Within DFT-PBEsol, a neutral V(Sn) center (site 2 of 2) in TiSn3O8 (space group Cmmm) (24-atom cell) is found to have an average outward displacement of the defect's nearest neighbors of 0.146 angstrom and a displacement d_max of the most displaced host atom of 0.201 angstrom.
Within DFT-r2SCAN, a neutral In(Ga) center (site 3 of 5) in Ga5InAs6 (space group P3m1) (36-atom cell) is found to have an average outward displacement of the defect's nearest neighbors of 0.134 angstrom and a displacement d_max of the most displaced host atom of 0.142 angstrom.
A neutral V(Sb) center (site 1 of 2) in Ga2AsSb (space group R3m) (32-atom cell) was studied in DFT-PBEsol, where its average outward displacement of the defect's nearest neighbors equals -0.262 angstrom and its displacement d_max of the most displaced host atom equals 0.457 angstrom.
A neutral V(O) center (site 3 of 3) in silica (space group Ima2) (36-atom cell) was studied in DFT-PBE, where its average outward displacement of the defect's nearest neighbors equals -0.351 angstrom and its displacement d_max of the most displaced host atom equals 0.354 angstrom.
A neutral V(Al) center in GaAlN2 (space group C222) (under -1.5% of biaxial strain in the (110) plane ({100} on the underlying cubic axes), 32-atom cell) was studied in DFT-PBEsol, where its average outward displacement of the defect's nearest neighbors equals 0.198 angstrom and its displacement d_max of the most displaced host atom equals 0.198 angstrom.
Within DFT (LDA), a neutral N vacancy (site 3 of 6) in InAl2N3 (space group Cm) (36-atom cell) is found to have an average outward displacement of the defect's nearest neighbors of 0.016 angstrom and a displacement d_max of the most displaced host atom of 0.234 angstrom.
Within DFT-PBEsol, a neutral V(Mn) center (next to 4 Mn and 4 Si) in trimanganese silicide (space group Fm-3m) (32-atom cell) (remark: doubtful) is found to have an average outward displacement of the defect's nearest neighbors of -0.112 angstrom and a displacement d_max of the most displaced host atom of 0.157 angstrom.
Within DFT-r2SCAN, a neutral V(In) center (site 1 of 2) in In2Ga3AlN6 (space group P3m1) (36-atom cell) is found to have an average outward displacement of the defect's nearest neighbors of 0.044 angstrom and a displacement d_max of the most displaced host atom of 0.178 angstrom.
Within DFT (LDA), a neutral V(N) center (site 8 of 8) in HfSi2N4 (space group Pm) (28-atom cell) is found to have an average outward displacement of the defect's nearest neighbors of -0.033 angstrom and a displacement d_max of the most displaced host atom of 0.141 angstrom.
Within DFT-PBEsol, a neutral Sb-on-Ni antisite in NiSbSe4 (space group P2/m) (24-atom cell) is found to have an average outward displacement of the defect's nearest neighbors of 0.302 angstrom and a displacement d_max of the most displaced host atom of 0.343 angstrom.
Within DFT-PBEsol, a neutral Se vacancy (site 3 of 4) in MnBi2Se4 (space group P-1) (28-atom cell) (remark: not the ground state) is found to have an average outward displacement of the defect's nearest neighbors of -0.071 angstrom and a displacement d_max of the most displaced host atom of 0.453 angstrom.
A neutral V(S) center (site 2 of 4) in Mo4S4SeTe3 (space group P3m1) (36-atom cell) was studied in r2SCAN+D3(BJ), where its average outward displacement of the defect's nearest neighbors equals 0.046 angstrom and its displacement d_max of the most displaced host atom equals 0.149 angstrom.
A neutral In(As) center (next to 3 Ga and 1 In) in InGa2As3 (space group P3m1) (24-atom cell) was studied in DFT-PBE, where its average outward displacement of the defect's nearest neighbors equals 0.127 angstrom and its displacement d_max of the most displaced host atom equals 0.135 angstrom.
A neutral Pb(Ca) center in CaPbTe2 (space group P4/mmm) (32-atom cell) was studied in DFT-PBE, where its average outward displacement of the defect's nearest neighbors equals 0.042 angstrom and its displacement d_max of the most displaced host atom equals 0.043 angstrom.
Within DFT-PBEsol, a neutral V(Ge) center (next to 1 Ge and 3 Sn) in SnGe3 (space group P63mc) (32-atom cell) is found to have an average outward displacement of the defect's nearest neighbors of -0.457 angstrom and a displacement d_max of the most displaced host atom of 0.499 angstrom.
A neutral Hg(Cd) center (site 1 of 2) in Cd2HgZnTe4 (space group I-4) (40-atom cell) was studied in DFT-PBE, where its average outward displacement of the defect's nearest neighbors equals 0.011 angstrom and its displacement d_max of the most displaced host atom equals 0.011 angstrom.